DFT results

Calculations on Yb5Ru2O12 in C2/m with r²SCAN yield a local magnetic moment on Ru of -1.31 μ_B.
With r2SCAN+rVV10, we obtain for Ba4TiSb4 in P42/nmc a linear pressure coefficient of E_g of -31.2 meV/GPa, a computed bandgap volume deformation potential α_V of 1.06 eV, a computed volume deformation potential of the minimum direct band gap of 1.02 eV and a bulk modulus B of 34.1 GPa.
Calculations on NdTbCu2O2Te2 in P4mm with r²SCAN (remark: 4f levels left out) yield a distance to the convex hull of 36 meV per atom, a density ρ of 7.73 g cm⁻³ and a formation enthalpy with spin-orbit coupling of -1.998 eV atom⁻¹.
With r2SCAN+rVV10 shifted to the HSE06 gap, we obtain for Sr3CdBr8 in C222 a n_a(589 nm) of 1.75, a refractive index for 589 nm light polarised parallel to the b-axis of 1.76 and an index of refraction for c-polarized light (589 nm) of 1.77.
Calculations on Ba2RhAu3In4 in P-4m2 with r²SCAN yield a σ_abs/V for a small spherical nanoparticle in water at λ = 400–700 nm of 27 μm²/μm³ and a σ_abs/V for a small spherical nanoparticle in water at λ = 700–1350 nm of 5.6 μm²/μm³.
Calculations on CsCl-type ScMg with r²SCAN yield an intraband plasma frequency of 4.07 eV, an rms band velocity at the Fermi level of 3.79 ×10⁵ m/s and a bulk resistivity × electron mean free path of 12.9 ×10⁻¹⁶ Ω m².
Calculations on Mg2Pd8Sn in C2/m with r²SCAN yield an ε_2^inter(3 eV) of 9.9 and an ε_2^inter(5 eV) of 5.6.
As measured, CuSeO4 (phase not stated) has a formation enthalpy of -114.36 kcal/mol, or -0.82652 eV/atom (298 K). Calculations on CuSeO4 in C2221 with r2SCAN+U yield a ΔE_f of -0.7 eV atom⁻¹.